Calculated properties

Formula; Symmetry; Method; Largest principal refractive index at 1550 nm
Th2N2S; P-3m1, No. 164; r2SCAN with the gap of HSE06, with independent particles; 2.62